First-principles data

Compound, Space group, Case, Functional, Remark, Defect formation energy [eV]
HfIrRhSn, I-4m2, "neutral Ir vacancy, 32-atom cell, from the pure elements", hybrid DFT (HSE06), doubtful: it includes the strain energy of another functional's geometry, 2.06
Au2In3Sn, P-4m2, "neutral In-on-Au antisite, 24-atom cell, from the pure elements", r2SCAN+rVV10, doubtful: it includes the strain energy of another functional's geometry, 1.00
Sb6STe8, -, "neutral Sb vacancy (site 3 of 3) in a sheet, 30-atom cell, from the pure elements", DFT (LDA), doubtful: it includes the strain energy of another functional's geometry, 2.51
Mo₁₀PSi₅, C2, "neutral antisite Si on the Mo sublattice (Si_Mo) (6-fold site), 32-atom cell, from the pure elements", DFT (r2SCAN), -, 0.76
BaOs₄Sb₁₂, Im3̄, "neutral interstitial Xe atom (Xeᵢ), 34-atom cell, from the pure elements", BEEF-vdW, doubtful: it includes the strain energy of another functional's geometry, 8.01
ZrAg2In, P4mm, "neutral Ag-on-In antisite, 32-atom cell, from the pure elements", DFT (r2SCAN), -, 0.52
ordered CaIrGe₀.₅Si₀.₅, P4mm, "neutral antisite Ir on the Ge sublattice (Ir_Ge), 24-atom cell, from the pure elements", DFT-PBEsol, -, 1.97
AsPtY, P6₃/mmc, "neutral antisite As on the Pt sublattice (As_Pt), 36-atom cell, from the pure elements", DFT (r2SCAN), -, 2.44
AsP₃, R3, "neutral As vacancy (V_As), 36-atom cell, P-rich", DFT-PBEsol, -, 2.10
BaCa₂H₁₄Ti₂, I4/mmm, "neutral H vacancy (V_H) (4-fold site), 38-atom cell, from the pure elements", DFT (LDA), doubtful: it includes the strain energy of another functional's geometry, 1.21
Rb2MgCdF6, Fm-3m, "neutral Rb vacancy, 30-atom cell, from the pure elements", DFT (r2SCAN), -, 7.19
B₄Co₃Fe₄Ni, Amm2, "neutral B vacancy (V_B), 36-atom cell, from the pure elements", hybrid DFT (HSE06), doubtful: it includes the strain energy of another functional's geometry, 0.67
CGe₆Si, R3m, "neutral Si vacancy (V_Si), 32-atom cell, from the pure elements", DFT (r2SCAN), -, 3.16
CuHfPt₆, P4/mmm, "neutral interstitial H atom (Hᵢ), 32-atom cell, from the pure elements", DFT (r2SCAN), -, 0.27
Al₄AuGe₂Sr, R3̄m, "neutral antisite Au on the Ge sublattice (Au_Ge), 32-atom cell, from the pure elements", DFT (r2SCAN), -, 0.15
Sr5Zn6, Cmmm, "neutral Zn vacancy (site 1 of 3), 33-atom cell, Sr-rich", DFT (r2SCAN), -, 0.31
Mg4YCu2, R-3m, "neutral Y vacancy, 28-atom cell, from the pure elements", hybrid DFT (HSE06), doubtful: it includes the strain energy of another functional's geometry, 1.72
S₂Se₆Sn₃Ta, P3m1, "neutral Ta vacancy (V_Ta), 48-atom cell, from the pure elements", HSE06+D3(BJ), doubtful: it includes the strain energy of another functional's geometry, 2.90
Ga₈RhSc₂, Cmmm, "neutral Ga vacancy (V_Ga) (site 3 of 3), 33-atom cell, from the pure elements", rev-vdW-DF2, doubtful: it includes the strain energy of another functional's geometry, 1.15
Ni₃Pt₃Ti₂, Pmmm, "neutral antisite Pt on the Ti sublattice (Pt_Ti), 32-atom cell, from the pure elements", r2SCAN+rVV10, -, 2.80
MoTaW₄, P2₁/m, "neutral antisite W on the Ta sublattice (W_Ta), 24-atom cell, from the pure elements", r2SCAN+SOC, doubtful: it includes the strain energy of another functional's geometry, 0.46
ordered In₀.₈₇₅Al₀.₁₂₅P₀.₈₇₅As₀.₁₂₅, Pm, "neutral P vacancy (V_P) (site 2 of 7), 32-atom cell, from the pure elements", DFT (LDA), doubtful: it includes the strain energy of another functional's geometry, 2.43
GeHf₂Sb, P6₃/mmc, "neutral Ge vacancy (V_Ge), 32-atom cell, from the pure elements", optB88-vdW, doubtful: it includes the strain energy of another functional's geometry, 3.33
Zr4TiN5, I4/m, "neutral Zr vacancy, 30-atom cell, from the pure elements", PET-MAD-S 1.6 (machine-learned potential), -, 2.83
AuMoV₂, P4/mmm, "neutral antisite vanadium on the Au sublattice, 32-atom cell, from the pure elements", rev-vdW-DF2, doubtful: it includes the strain energy of another functional's geometry, 0.06
ordered Mg₀.₂₅Cd₀.₅Zn₀.₂₅Te, Pmm2, "neutral Zn vacancy (V_Zn), 32-atom cell, from the pure elements", r2SCAN+rVV10, -, 2.90
Ba₃Fe₂O₉Y, P3̄m1, "neutral Ba self-interstitial (Baᵢ), 30-atom cell, from the pure elements", hybrid DFT (HSE06), doubtful: it includes the strain energy of another functional's geometry, 2.51
NbRh7, Fm-3m, "neutral C interstitial, 32-atom cell, Nb-rich", DFT (r2SCAN), -, 0.88
AsCa₃P₂, P6̄2m, "neutral interstitial N atom (Nᵢ), 36-atom cell, from the pure elements", DFT (LDA), doubtful: it includes the strain energy of another functional's geometry, -0.34
Cu7Zn, Fm-3m, "neutral Cu vacancy (next to 12 Cu), 32-atom cell, Cu-rich", vdW-DF, doubtful: it includes the strain energy of another functional's geometry, 0.71
La8RuIrPt2, P2/m, "neutral Ru-on-Pt antisite, 24-atom cell, from the pure elements", hybrid DFT (HSE06), doubtful: it includes the strain energy of another functional's geometry, 1.57
Ag₃Mg, C2/m, "neutral antisite Mg on the Ag sublattice (Mg_Ag) (site 3 of 3), 32-atom cell, Ag-rich", DFT (r2SCAN), -, 0.43